HSE06-D3//r2SCAN+rVV10 predicts that hexafluorobutadiene adsorbed on α-quartz SiO2(0001) with 9.7 geminal silanols per nm² (molecular adsorption, coverage 0.70 nm⁻²) (remark: the same calculation in r2SCAN+rVV10 missed its lab check) has an adsorption energy (negative if bound) of -0.34 eV.
r2SCAN+rVV10 gives dual cation-doped m-Hf0.5Zr0.5O2 (P21/c) with Al on 3.12% and Ga on 3.12% of cation sites and charge-compensating vacancies on 1.56% of O sites (fully relaxed Hf15Zr15AlGaO63 supercell, one special quasi-random structure) a density of 7.760 g/cm³ and an effective polar phonon frequency of 345 cm-1.
HSE06 + Boltzmann transport with a constant mean free path gives 4H-Ag (r2SCAN-relaxed structure) (remark: not checked against measurements) a transverse orbital magnetoresistance Δρ/ρ (averaged over three axes, with field times mean free path at 100 T nm) of 0.51 %, a transverse orbital magnetoresistance Δρ/ρ (averaged over three axes, with field times mean free path at 1000 T nm) of 9.3 %, a longitudinal orbital magnetoresistance Δρ/ρ (averaged over three axes, with field times mean free path at 100 T nm) of 0.051 % and a longitudinal orbital magnetoresistance Δρ/ρ (averaged over three axes, with field times mean free path at 1000 T nm) of 1.3 %.
RPBE-D3(0) on r2SCAN+rVV10 geometries predicts that one H2 molecule on free-standing monolayer h-BN with a ten-atom hole (two fused rings) whose 8 rim atoms each carry one H (the relaxed defect's two sides differ, and one is called the upper) (remark: r2SCAN+rVV10 missed its lab check on the few such cases measured; partly strain, at r2SCAN+rVV10's lattice constant; only a gas that has settled in a well meets a barrier) has an energy relative to the free gas (at the transition state for passing through) of -0.062 eV.
r2SCAN on r2SCAN+rVV10 geometries predicts that a surface Zn atom (bonded to 4 O; 1.9 Å below the adsorbate-free surface's top heavy atom) beside reacted SiCl4 (split into Cl3Si (on O) and Cl (on Ga)) on am-InGaZnO4 with a surface OH concentration of 6.9 per nm² (adsorption density 0.86 nm⁻²) (remark: one small patch, and a learned potential made the glass; the surface is metastable, as it has a lower form; other products may be lower) has a Bader charge of Zn (ground state) of 1.31 e and a Bader charge of Zn (with the core hole, counting its charge) of 1.91 e.
ωB97M-V//ωB97X-D3(BJ) gives the gas-phase dissociative electron attachment e⁻ + MoCpMe(CO)3 → MoCp(CO)3⁻ + CH3 (remark: not checked against measurements) a thermochemical threshold energy at 0 K of -0.39 eV.
ωB97M(2) with measured sublimation enthalpies and rev-vdW-DF2's formation energy of the solid gives the reaction 1/2 [NiCl2]2(g) + 8 SiH2Cl2(g) → NiSi2(s) + 6 SiHCl3(g) + 5 H2(g) (remark: the same calculation in ωB97M-V missed its lab check) a reaction enthalpy at 298 K of -3.59 eV.
r2SCAN+rVV10 predicts that antipolar ZrO2, orthorhombic, SG 61 (Pbca) (-1% biaxial strain relative to the polar phase's (001) plane, lowest-energy orientation for this phase) (remark: not checked against measurements) has a shortest edge of the pseudocubic cell of 5.010 Å, a middle edge of the pseudocubic cell of 5.107 Å and a longest edge of the pseudocubic cell of 5.218 Å.